DFT results

PBEsol+SOC gives a Mn atom occupying a Ta lattice site in cubic double perovskite strontium aluminum tantalate (1 in 4) (remark: doubtful: the moment doesn't fit the electron count, so bands are partly filled on this k-mesh) a net spin magnetic moment per cell of 2.664 μB, a maximum local spin moment of 2.369 μB and a largest magnitude of the atomic orbital moment μL of 0.087 μB.
DFT-HSE06 predicts that CdZn3Se2Te2 [P3m1] has a calculated bandgap of 0.85 eV.
DFT-PBEsol predicts that barium zinc oxide (100) [Pna21] (12.6 Å film) has an ionization potential (IP) of 2.89 eV.
HISS predicts that a two-dimensional structure of nickelous chloride [P63mc] (3 layers) has an E_vac − E_CBM of 3.72 eV.
HSE12s predicts that the (001) surface of Pb5Sn2S7 [P-1] (9.2 Å film) has an E_vac − E_CBM of 3.85 eV.
r2SCAN+D3(BJ)-ATM predicts that a neutral native Cl interstitial in VH4O2Cl2 [C2/m] (45-atom cell, from the pure elements) (remark: not the ground state) has a formation enthalpy of -0.62 eV.
DFT-r2SCAN gives an I atom occupying a S lattice site (next to 4 Cd) in ordered Cd0.75Hg0.25S [P-4m2] (1 in 16) a cell parameter a of 4.223 Å, a c lattice constant of 11.87 Å, an average distance from the dopant site to its 4 nearest neighbors of 2.979 Å and a volume change per atom of 3.570 %.
DFT-HSE06 predicts that a Sc atom occupying a Hf lattice site (8-fold site) in Hf3GeO8 [I-42m] (1 in 12) (remark: doubtful: it includes the strain energy of another functional's geometry) has a substitution energy E_sub of 3.67 eV.
r2SCAN+SOC gives a neutral vacancy on the Ru sublattice in Ru2RhAl3 [P4/mmm] (24-atom cell) a density of states N(E) averaged over approximately EF ± 0.4 eV of 0.475 states/eV per atom.
DFT-PBEsol gives a Lu atom occupying a Mg lattice site in cubic magnesium dioxide (1 in 16) a net spin magnetic moment per cell of 1 μB and a maximum local spin moment of 0.069 μB.
DFT-PBEsol predicts that MgYAl (10-10) [P-62m] (12.6 Å film) has a γ_surf of 1.44 J/m².
DFT-HSE06 gives tantalum heminitride (11-20) [P-31m] (7.9 Å film) a workfunction of 3.93 eV.
TPSS gives a Ti atom occupying an In lattice site (next to 3 As and 1 Sb) in InAl2As2Sb [Pm] (1 in 4) (remark: doubtful: it includes the strain energy of another functional's geometry) a substitution energy E_sub of 0.08 eV.
rVV10 gives a two-dimensional structure of MnTa2F12 [P-1] (2 layers) a calculated bandgap of 2.52 eV.
DFT-PBEsol predicts that the (100) surface of FeRhCo2 [I-4m2] (7.2 Å film) has a γ_surf of 2.72 J/m².
DFT-r2SCAN gives SrHN (100) [Cmcm] (12.9 Å film) an E_vac − E_CBM of 1.09 eV.
DFT-r2SCAN gives neutral C in an interstitial position in BaZnBiSb [C2/m] (32-atom cell) a largest displacement of a host atom of 0.263 Å.
rVV10 predicts that neutral Li in an interstitial position in aluminium trichloride [R-3] (32-atom cell) (remark: doubtful: the moment doesn't fit the electron count, so bands are partly filled on this k-mesh) has a net spin magnetic moment per cell of 0.826 μB and a maximum local spin moment of 0.046 μB.
r2SCAN+D3(BJ) predicts that a neutral Al vacancy (4-fold site) in Ga5Al2N5P2 [P1] (28-atom cell, from the pure elements) (remark: doubtful: it includes the strain energy of another functional's geometry) has a formation enthalpy of 4.93 eV.
DFT-PBEsol gives a neutral B interstitial in Ti2B3 [Cmcm] (50-atom cell) a density of states N(E) averaged over approximately EF ± 0.4 eV of 0.316 states/eV per atom.
DFT-PBEsol gives L12 AuCu3 (311) (4.5 Å film) a γ_surf of 1.65 J/m².
WC gives Cs3AgAuI [C2/c] (remark: doubtful) a hole effective mass (harmonic mean over directions) of 1.162 m_e.
DFT-r2SCAN predicts that Ca2MgNi2 [P4/mbm] has a density of states N(E) averaged over approximately EF ± 0.4 eV of 0.637 states/eV per atom.
DFT-r2SCAN predicts that neutral Al on the Rh site in RuRhAl2 [Fm-3m] (32-atom cell) has a mean radial displacement of the defect's first coordination shell (positive outward) of 0.092 Å and a largest displacement of a host atom of 0.092 Å.